compound  space group  case  theory  remark  result
elementary step SiH₃CH₃* → CH₃* + SiH₃* on the Si-terminated tetragonal MoSi₂(112) slab bearing 6.5 Br per nm²  -  periodic surface cell of 1.24 square nanometres  optB88-vdW//rev-vdW-DF2  not checked against measurements; the surface itself rearranges; the layer rearranges into a higher form than its reference, and a lower one may exist; the layer has a lower arrangement that the search missed  reaction energy with each species adsorbed separately -0.17 eV
bixbyite In₂O₃  -  magnesium replacing indium (MgIn), indium site having 6 oxygen neighbours, mean distance 2.19 Å, excess of spin-up over spin-down worth 2 μB at charge +1 and 1 μB at charge 0  DD-r2SCAN  the same atoms are lower as another defect; such values missed their lab check  effective mode energy in charge state +1, one-dimensional +1/0 configuration coordinate 25 meV; ΔE_rel at q = 0, initial geometry q = +1 1.38 eV; Huang–Rhys factor S for relaxation in charge state 0 from the geometry of charge state +1 43; effective mode energy in charge state 0, one-dimensional +1/0 configuration coordinate 29 meV; emission bandwidth at 0 K for electron capture by a center of charge +1 0.41 eV
a C dangling bond (backed by three Si) with added Cl near the interface of Al2O3 on 4H-SiC(0001)  -  1.0 Å into the 4H-SiC from interface 2, the C face, (000-1), of 4H-SiC against Al2O3  r2SCAN meta-GGA  one site in one model; a metastable level in HSE06; a lower structure may be missing; includes a wider rearrangement of the stack; involves a charge that breaks a bond of the interface's own; the carrier is trapped on other atoms nearby; the same calculation in HSE06 missed its lab check  (0/-2) charge transition level above the VBM of 4H-SiC 0.46 eV; (-1/-2) charge transition level above the VBM of 4H-SiC 0.10 eV
Br transfer to the surface (TaBr₅* → TaBr₄* + Br*) on the Si-terminated TaSi₂(10-12) slab with a preadsorbed H layer of 13.8 atoms nm⁻²  -  periodic surface cell of 1.53 square nanometres  RPBE//rev-vdW-DF2  any barrier to entering the layer is left out  E_a,app (from the gas-phase reactant) 0.89 eV
amorphous oxide of In and Zn in the atomic ratio 2:1  -  O atom (neighbours Zn at 2.03 Å (which has 4 O), In at 2.14 Å (5 O), In at 2.25 Å (6 O), In at 2.29 Å (6 O); 2.67 Å from the defect) at an O vacancy (charge 0; the missing O was bonded to 3 In and 1 Zn; nearest metals In at 1.7 Å, In at 2.2 Å, Zn at 2.3 Å, In at 2.7 Å and Zn at 3.4 Å)  r2SCAN ΔSCF  not checked against measurements; a learned potential made the glass; it may ionize in a larger cell  ΔE_B(O 1s) with respect to the pristine-film O average 0.10 eV
O adatom on Rh(111) precovered with 6.0 P atoms per nm²  -  periodic surface cell of 1.01 square nanometres  optB88-vdW//rev-vdW-DF2  the same calculation in rev-vdW-DF2 missed its lab check on clean surfaces  E_f (vs. H₂O(g), H₂(g)) -0.07 eV; change in E_ads with respect to the pristine surface (positive = less strongly bound) -0.23 eV
Ni₂Si  Pnma  vacancy-mediated nickel self-diffusion, host-atom diffusion, axes with c > a > b, element-rich limits at μ_i = μ_i(pure element) or where a vacancy formation energy reaches zero, other compounds neglected  optB86b-vdW on r2SCAN geometries  the same calculation in r2SCAN missed its lab check; diffusion in real samples may be far faster  Q with thermal equilibrium vacancies (Ni-rich limit) 2.22 eV; Q with thermal equilibrium vacancies (Si-rich limit) 1.42 eV
Os  P6₃/mmc  under uniaxial tension along [2-1-10], all other stress components relaxed  DFT (PBEsol)  not checked against measurements  critical engineering strain ε_c at peak tensile stress 12.5 %
gas-phase dissociative electron attachment e⁻ + ZrCl3(dmae) → ZrCl3 + dmae⁻  -  dmae: 2-dimethylaminoethoxo  PBE0-D3(BJ)//ωB97X-D3(BJ)  not checked against measurements  0 K thermochemical limit for the reaction 3.76 eV
silicon nitride wet-etch step in which water, aided by NH₃, cleaves the Si-N bond of the model cluster Si(NHSiH₃)(NH₂)₂-NHSiH₃ in aqueous solution  -  with 3 extra explicit water molecules and 1 M etchant, via an associative route  ωB97M-V/C-PCM//B3LYP-D4  this method missed its lab check; the change with temperature is unreliable; ωB97M-V's Si-N barriers are far below those from measured etch rates  base-10 logarithm of the per-bond Eyring rate in s⁻¹ at 80 °C and an etchant concentration of 1 mol L⁻¹ -0.8
W₂N  I4₁/amd  Pdᵢ diffusion  r2SCAN meta-GGA  -  Bader charge on Pd at the saddle point -0.72 e; μ(Pd) at the transition state 0 μ_B; relaxation volume ΔV_rel at the transition state 28.8 Å3; shortest Pd-W interatomic distance at the saddle point 2.25 Å; shortest Pd-N interatomic distance at the saddle point 2.45 Å
amorphous phase of As₂Se₃  -  one H2 molecule, site of lowest insertion energy in one supercell, nearest atom of the unperturbed glass 3.09 Å from its center, tightest contact H–Se 2.98 Å  r2SCAN on r2SCAN+rVV10 geometries  not checked against measurements; a learned potential made the glass  incorporation energy E_inc (free-gas reference, negative means bound) -0.01 eV